First-principles data

[r2SCAN] Sm5Ir2 in C2/c: N(E_F) = 0.95 per eV per atom
[r2SCAN] Na2CeMnS4 in Imma: m_h* along a = 0.73 m_0, hole effective mass along [010] = 1.7 m_0
[r2SCAN] LaY9Sc2 in P4/mmm: Sc 3d orbital occupancy per atom = 1.6, occupied Sc 3d band centre relative to E_F = -0.85 eV
[r2SCAN+U] Cr2VO5 in I4_1/amd: mean local plus induced spin moment per Cr atom = 3 μ_B, mean local plus induced spin moment per V atom = 1 μ_B
[r2SCAN] EuHfRh2 in P4/mmm: unsigned on-site spin magnetic moment (Eu, w/ SOC) = 6.76 μ_B, total spin magnetization with SOC = 6.88 μB per formula unit
[r2SCAN+rVV10] ordered ZnTe0.25Se0.75 in R3m: electric field gradient (EFG) V_zz at tellurium nuclei = 10.3 ×10²¹ V/m², Te quadrupolar asymmetry parameter η_Q = 0.00
[r2SCAN] BaAuZnGa2 in I-4m2: theoretical E_gap with SO coupling = 0.00 eV
[r2SCAN] Sc8CO3S3 in R-3m: mean net atomic charge of Sc from Bader analysis = 1.51 e, mean net atomic charge of C from Bader analysis = -2.30 e, mean net atomic charge of O from Bader analysis = -1.59 e, mean net atomic charge of S from Bader analysis = -1.60 e
[r2SCAN+rVV10] AuTeO4 in Cmmm: resistivity–mean free path product along the worst axis = 82.1 ×10⁻¹⁶ Ω m²
[r2SCAN+rVV10] NaInSnS4 in I-4: average volume per atom = 26.3 Å³/atom
[r2SCAN] ScRuIn in Cmcm: average volume per atom = 18.6 Å³/atom
[r2SCAN+U] Mg3Fe4Mo6O24 in P-1: E_f = -2.05 eV atom⁻¹